{"compound": "B4 zinc oxide", "system": "Sb(Zn), spin magnetic moments of 0 and 1 μB in charge states +3 and +2, respectively, metastable in charge state +2", "method": "r2SCAN + one-dimensional multiphonon theory with HSE06 coupling", "remark": "one charge is never the lowest (negative U); from an extrapolated curve; near or past the s-wave limit, so it only shows fast capture; such values missed their lab check badly, and real capture can be far faster", "direct multiphonon capture cross-section at 300 K (electron capture at charge +3) [cm²]": 2.3e-11}
{"compound": "hexagonal lanthana", "space_group": "P-3m1, #164", "system": "Al(La)–H(i) center, charge -1, Cs symmetry, local vibrational mode: the highest of 7", "method": "DFT (r2SCAN)", "harmonic wavenumber [cm-1]": 1058, "harmonic wavenumber (70-site cell, one k-point) [cm-1]": 1065, "harmonic wavenumber (D in place of the defect's H) [cm-1]": 763}
{"compound": "dissociation of adsorbed HCHO into adsorbed HCO and H on F-precovered Ru(0001) (11.8 F atoms per nm²)", "system": "A = 1.02 nm²", "method": "r2SCAN+rVV10//rev-vdW-DF2", "remark": "the same calculation in rev-vdW-DF2 missed its lab check on clean surfaces' barriers; the barrier may be far too high, as the path may not begin at the reactant's lowest pose", "activation barrier from the adsorbed reactant [eV]": 1.18, "reverse activation barrier from the separately adsorbed products [eV]": 0.35, "energy of the transition state less that on the clean surface, both relative to the gas [eV]": 1.41}
{"compound": "monoclinic HfO2(001) hydroxylated to 7.6 bridged OH groups/nm²", "system": "C atom (in C6H17HfN2O; bonded to 3 H and N; one of 2 alike) of the adsorbed product of the step O-Hf(NEtMe)3* + H2O → O-Hf(NEtMe)2(OH)* + HNEtMe (earlier: Hf(NEtMe)4 binds at O-H and loses NEtMe as HNEtMe), coverage 0.95 × 10¹⁴ cm⁻²", "method": "PBEsol ΔSCF on r2SCAN+rVV10 geometries", "remark": "not checked against measurements; the product may have lower forms", "core-level C 1s binding-energy shift (relative to C bonded to 3 H and N in gaseous Hf(NEtMe)4, a mean over 4 such atoms) [eV]": -0.53}
{"compound": "β-silicon nitride", "space_group": "P63/m, #176", "system": "C(Si)–Ti(Si) center, charge +1, spin 1/2, about C1 symmetry, nucleus: C with 3 N at 1.36 to 1.39 Å, part of the defect, 2.6 Å from the atom with the most spin", "method": "PBEsol on HSE06 geometries", "isotropic ¹³C hyperfine coupling a [MHz]": 0.19, "axial ¹³C hyperfine coupling b (A∥ = a + 2b) [MHz]": 0.74, "net spin on the atom (in its Voronoi cell) [electrons]": 0.000}
{"compound": "amorphous indium gallium zinc oxide with an atomic ratio of In:Ga:Zn = 2:3:1", "system": "In atom (bonded to 5 O; 3.35 Å from the defect) at interstitial H (charge +1; as a hydroxyl; nearest metals Ga at 2.5 Å, In at 2.6 Å, In at 2.6 Å, In at 2.8 Å and Zn at 3.2 Å)", "method": "HSE06 on r2SCAN geometries", "remark": "such values missed their lab check, which had only other elements; a learned potential made the glass; includes a lasting rearrangement of the glass", "quadrupole coupling C_Q of ¹¹⁵In [MHz]": 271}
{"compound": "O vacancy with added F near the interface of Hf0.5Zr0.5O2/SiO2 on Si(001)", "system": "0.1 Å into the amorphous SiO2 from interface 2, the first interface of SiO2 with Hf0.5Zr0.5O2", "method": "DFT (r2SCAN)", "remark": "one site in one model; not checked against measurements", "binding energy (positive if bound) relative to interstitial F 1.5 Å into the amorphous SiO2 (Fermi level at the VBM of Si) [eV]": 0.99, "binding energy (positive if bound) relative to interstitial F 1.5 Å into the amorphous SiO2 (Fermi level at mid-gap of Si) [eV]": 0.99, "binding energy (positive if bound) relative to interstitial F 1.5 Å into the amorphous SiO2 (Fermi level at the CBM of Si) [eV]": 0.88}
{"compound": "InAl7N8", "space_group": "Cm", "system": "vanadium (V, which isn't a vacancy) on In's site, an ordered alloy", "method": "G₀W₀@r2SCAN + r2SCAN relaxation energies", "remark": "less sure for a partly filled d or f shell; the host's gap may be too narrow; not converged with the cell's size; not checked against measurements", "transition level above valence band (+2/+1) [eV]": 1.81}
{"compound": "zinc-blende gallium arsenide", "space_group": "F-43m, #216", "system": "Se(As)–H(i) center, charge +1, spin 1/2, about C3v symmetry, nucleus: As with 4 Ga at 2.42 to 2.45 Å, 4.61 Å from the atom with the most spin, mean of 3 alike", "method": "DD-PBE0 on HSE06 geometries", "remark": "this charge is never the stable one", "quadrupole coupling eQVzz/h of ⁷⁵As [MHz]": -10.0, "net spin on the atom (in its Voronoi cell) [electrons]": 0.036}
{"compound": "one Ar atom on free-standing monolayer 1H-MoSe2 with O in place of one Se of the upper face", "method": "transition-state theory on r2SCAN+rVV10", "remark": "not checked against measurements; bonds of the sheet break open; new bonds form within the sheet; assumes that the spin changes freely; rough, by a factor of ten or more; no tunnelling", "log10 of the rate of crossing the barrier through the sheet in s⁻¹ (per opening, from the gas at 1 bar, 25 °C)": -138.1, "log10 of the prefactor for crossing the barrier through the sheet in s⁻¹ (per opening, from the gas at 1 bar, 25 °C)": 5.5, "log10 of the rate of crossing the barrier through the sheet in s⁻¹ (per opening, from the gas at 1 bar, 400 °C)": -57.9, "log10 of the prefactor for crossing the barrier through the sheet in s⁻¹ (per opening, from the gas at 1 bar, 400 °C)": 5.8}
{"compound": "amorphous indium gallium zinc oxide with an atomic ratio of In:Ga:Zn = 3:2:1", "system": "In atom (bonded to 6 O; 2.74 Å from the defect) at an O vacancy holding two H (charge +2; as one H on metal and a hydroxyl; the missing O was bonded to 1 In, 1 Ga and 1 Zn; nearest metals Zn at 1.9 Å, Ga at 1.9 Å, In at 2.3 Å, Ga at 3.3 Å and In at 3.7 Å)", "method": "DFT (r2SCAN)", "remark": "such values missed their lab check, which had only other elements; a learned potential made the glass", "quadrupole coupling C_Q of ¹¹⁵In [MHz]": -291, "field-gradient asymmetry η": 0.60}
{"compound": "InF3(01-12)", "system": "ligand transfer F* + TiCl4 → Cl* + TiFCl3, which hands Cl to a top In atom (originally bonded to 6 F; already with 2 Cl in place of as many F), cell area 1.17 nm²", "method": "RPBE//r2SCAN+rVV10", "remark": "r2SCAN+rVV10 missed its lab check on barriers; a lower path may exist; no saddle was found; the ligand ends on another atom", "activation barrier (from the adsorbed state) [eV]": -0.17}
{"compound": "monoclinic ZrO2", "space_group": "P21/c", "system": "Mn on Zr's site, net spin 1 μB at charge +2 and 2 μB at charge +1", "method": "DFT (r2SCAN)", "remark": "the spin is unsure; may be a broken-symmetry spin state; one charge would lose its carrier to a band; the host also self-traps holes; from an extrapolated curve; such barriers missed their lab check, and real ones can be far lower", "classical capture barrier from the configuration-coordinate curves (hole capture at charge +1) [eV]": 0.27, "Marcus capture barrier (hole capture at charge +1) [eV]": 0.27}
{"compound": "alpha-aluminum oxide", "space_group": "R-3c, #167", "system": "Co(i), charge +2, spin 3/2, about Ci symmetry, nucleus: Al with 6 O at 1.81 to 2.08 Å, 2.84 Å from the atom with the most spin, mean of 2 alike", "method": "r2SCAN on HSE06 geometries", "remark": "the isotropic part lacks core polarization", "isotropic ²⁷Al hyperfine coupling a [MHz]": 0.88, "axial ²⁷Al hyperfine coupling b (A∥ = a + 2b) [MHz]": 0.83}
{"compound": "interstitial H near the interface of amorphous Y2O3 on amorphous SiO2", "system": "5.6 Å into the amorphous Y2O3 from interface 2, bonded to 1 O + 1 Y at charge +1, bonded to 4 Y at charge -2, Fermi level at the VBM of amorphous Y2O3, against H2 molecules", "method": "hybrid DFT (HSE06)", "remark": "one site in one model; its depth differs with its charge; not checked against measurements", "formation energy (charge -1) [eV]": 2.88, "formation energy (charge -2) [eV]": 8.28}
{"compound": "zinc-blende gallium phosphide", "system": "In(i), in the lowest-lying minimum on its diffusion path", "method": "DFT-PBEsol", "remark": "a rival form or path lies close; not checked against measurements", "lowest principal value of the elastic dipole (positive if it expands the crystal) (charge +1, Fermi level at the valence band top) [eV]": 15.6, "middle principal value of the elastic dipole (positive if it expands the crystal) (charge +1, Fermi level at the valence band top) [eV]": 16.3, "highest principal value of the elastic dipole (positive if it expands the crystal) (charge +1, Fermi level at the valence band top) [eV]": 16.4}
{"compound": "amorphous In-Ga-Zn oxide (In:Ga:Zn = 1:3:2)", "system": "Zn atom (bonded to 4 O; 3.43 Å from the defect) at interstitial H (charge -1; as H on metal; nearest metals Zn at 1.8 Å, In at 2.0 Å, Zn at 2.6 Å, Ga at 2.8 Å and Ga at 2.9 Å)", "method": "LAK on r2SCAN geometries", "remark": "such values missed their lab check; a learned potential made the glass; usually not the lowest form at this charge", "quadrupole coupling C_Q of ⁶⁷Zn [MHz]": 17.0}
{"compound": "TiI4 adsorbed on Al-terminated γ-TiAl(110) precovered with 3.7 CH3CH(CH2)CH3 per nm²", "system": "A = 1.37 nm²", "method": "rev-vdW-DF2", "remark": "this method missed its lab check on clean surfaces; the surface itself rearranges; an adsorbed state may be short-lived; may include a further rebuilding of the surface; it binds differently on the clean surface", "change in adsorption energy from the clean surface (positive if weaker) [eV]": 0.21}
{"compound": "vacant O site near the boundary between non-crystalline La2O3 and non-crystalline HfO2", "system": "interface 2, depth 2.2 Å into a-HfO2, 4 hafnium neighbors", "method": "HISS", "remark": "one site in one model; the defect moves or rebonds away from this site; not converged with the cell's size; a lower structure may be missing; the same calculation in HSE06 missed its lab check", "transition level above valence band of amorphous La2O3 (+2/0) [eV]": 4.14}
{"compound": "clean rutile TiO2(110)", "system": "ordered monolayer of the carboxylic acid C8H8O2 (R-COOH → RCOO* + H*, R = benzyl, H* on a surface anion), Γ = 2.61 molecules nm⁻², 1/cell", "method": "rev-vdW-DF2", "remark": "sensitive to the slab's thickness", "mean number of bonds to the surface [per molecule]": 2, "mean bond length from the molecule's O to the surface's Ti [Å]": 2.08}
{"compound": "the aqueous cleavage of the Si-N bond of Si(NHSiH3)F2-NHSiH3 (a cluster model of silicon nitride) by OH⁻ with N(CH3)4⁺", "system": "3 further explicit waters, etchant at 1 mol/L, its parts already together, an alternative to the lowest path found, associative path", "method": "LC-ωPBE-D3(BJ)/SMD//B3LYP-D4", "remark": "this method missed its lab check; the vibrations don't confirm a saddle; ωB97M-V's Si-N barriers are far below those from measured etch rates", "Gibbs energy barrier at 25 °C (largest rise from the reactants or any minimum reached first) [kJ/mol]": 49.4}
{"compound": "hydroxylated β-Ga2O3(010), with 5.8 terminal OH and 5.8 bridging OH per nm², after adsorbing 5.8 HF per nm²", "system": "1.37 nm² cell", "method": "r2SCAN+rVV10", "remark": "from a provisional projection; the starting surface has a lower form", "mean ICOHP of the intact back bonds to O before the modification (surface Ga bonded to 2 F of the added atoms) [eV]": -4.82, "mean ICOHP of the intact back bonds to O after the modification (surface Ga bonded to 2 F of the added atoms) [eV]": -4.53}
{"compound": "gas-phase abstraction Rh(C2H4)2(acac) + Br → Rh(CH3C(O)CHC(CH2)O)(C2H4)2 + HBr", "system": "acac: acetylacetonate", "method": "transition-state theory with Eckart tunneling on ωB97M-V//ωB97X-D3(BJ)", "remark": "not checked against measurements; the pair may be trapped as a complex", "log10 of the rate constant in cm³ molecule⁻¹ s⁻¹ (100 °C, high-pressure limit)": -17.7, "log10 of the rate constant in cm³ molecule⁻¹ s⁻¹ (200 °C, high-pressure limit)": -16.4, "log10 of the rate constant in cm³ molecule⁻¹ s⁻¹ (300 °C, high-pressure limit)": -15.6, "log10 of the rate constant in cm³ molecule⁻¹ s⁻¹ (400 °C, high-pressure limit)": -14.9}
{"compound": "elementary step Si3H8* → SiH3SiHSiH3* + H* on the Si termination of tetragonal MoSi2(112) at 5.6 nm⁻² I precoverage", "system": "A = 1.24 nm²", "method": "RPBE//rev-vdW-DF2", "remark": "the barrier may be far too high, as the path may not begin at the reactant's lowest pose; the surface itself rearranges; the layer rearranges into a higher form than its reference, and a lower one may exist; the search may have missed a lower arrangement of the layer", "energy of the transition state relative to the gas-phase reactant [eV]": 2.67, "energy of the transition state less that on the clean surface, both relative to the gas [eV]": 1.97}